DFT results

DFT (PBEsol) run on cubic Cu (space group Fm3̄m, #225), solute element Co at the (100)-oriented free surface, one Co solute per 7.6 Å of ledge, unreconstructed vicinal (9 1̄ 1) face with ledges along [011] and terraces 11.4 Å across, energy zero taken as Co embedded mid-terrace in the top layer, replacing one Cu (remark: not checked against measurements) finished: substitutional site energy at a step-edge Cu position = 0.09 eV, relative energy of the solute on a first-layer Cu lattice site at the base of the step = -0.20 eV, energy of the adatom site at the step, with the extra Cu atom at its bulk chemical potential = 0.50 eV, relative energy of the adatom-on-terrace configuration (additional Cu atom taken at the bulk energy per atom) = 1.05 eV
HSE06 on r²SCAN geometries (VASP) run on cubic SiC (space group F4̄3m, #216), Se_Si at the (111) intrinsic stacking fault, charge state 0, relative to its bulk site (remark: not checked against measurements; the charge may not stay on the guest; a lower structure may be missing) finished: relative energy of the site with local hexagonal stacking 0.3 Å from the fault midplane on the cation-face side = -0.085 eV, relative energy of the site in a hexagonally stacked layer 2.2 Å from the fault centre towards the anion-terminated face = 0.212 eV
PBEsol on rescaled r²SCAN geometries (VASP) run on Ag (space group Fm-3m), Sn on Ag's site at the coherent twin boundary on (111), relative to its site in the bulk (remark: not checked against measurements) finished: segregation energy in a hexagonally stacked layer 0.0 Å from the fault centre = -0.037 eV, E_site at d = 2.4 Å from the fault center (cubic layer) = -0.020 eV
PBEsol on rescaled r²SCAN geometries (VASP) run on cubic Al₃Sc (space group Pm3̄m, #221), Ge substituting for Sc at the (111) antiphase boundary, shift vector (1/2)[11̄0], taking its bulk site as zero (remark: not checked against measurements; the reference site may not be converged) finished: E_seg (1.2 Å from the fault midplane, coordinated by 11 Al + 1 Sc) = -0.958 eV, E_seg (3.5 Å from the fault midplane, coordinated by 12 Al) = -0.325 eV
r²SCAN (VASP) run on cubic AlP (space group F4̄3m, #216), Li interstitial at the (111) intrinsic stacking fault, charge state +1, relative to its most stable bulk site on the lower-energy side of the polar fault (remark: not checked against measurements; uncertain by about 0.005 eV from the potential step across the fault) finished: relative defect energy ΔE at a site with 3 phosphorus and 3 aluminum neighbours, 1.5 Å from the fault mid-plane on the anion-face side = 0.134 eV, E_site (1.7 Å from the fault midplane toward the cation face, neighbors: 1 P + 1 Al) = 0.816 eV, E_site (1.7 Å from the fault midplane toward the cation face, neighbors: 3 P + 3 Al) = 0.100 eV, E_site (4.3 Å from the fault midplane toward the anion face, neighbors: 4 P) = 0.058 eV, E_site (4.3 Å from the fault midplane toward the cation face, neighbors: 4 Al + 6 P) = 0.414 eV, defect site energy at a distance of 5.1 Å from the central plane of the fault in the cation-face direction (coordination: 4 P) = -0.001 eV
PBEsol on rescaled r²SCAN geometries (VASP) run on GaAs (space group F-43m), Mn on Ga's site at the coherent twin boundary on (111), a rotation twin, charge -1, relative to its site in the bulk on the polar fault's lower-energy side (remark: not checked against measurements; uncertain by about 0.005 eV from the potential step across the fault) finished: relative energy of the site in a hexagonally stacked layer 1.2 Å from the fault centre towards the anion-terminated face = -0.015 eV, site energy at 2.0 Å from the fault center toward the cation face (cubic stacking) = 0.006 eV